Simulation summary

CHGNet 0.3.0+D3(BJ) (machine-learned potential) run on LiAsF6 (R-3), +1% biaxial strain in the (10-10) plane finished: strain-induced change in total energy = 0.368 meV atom⁻¹, mean in-plane stress (negative in compression) = 0.522 GPa
PET-OMAD-S (machine-learned potential) run on MoGeSi (I4mm), +4.5% strain applied along the [110] axis finished: strain-induced change in total energy = 28.95 meV atom⁻¹, σ_uniaxial (tensile > 0) = 14.13 GPa
MACE-MPA-0 (machine-learned potential) run on MnSbO3 (R3m), -2% isotropic strain within the (0001) plane finished: strain-induced change in total energy = 7.055 meV atom⁻¹, mean in-plane stress (negative in compression) = -4.467 GPa
PBE run on rhombohedral BTO (R3m), (0001)-plane biaxial strain: +1.6%, cell clamped out of plane finished: strain-induced change in total energy = 5.409 meV atom⁻¹, mean in-plane stress (negative in compression) = 4.042 GPa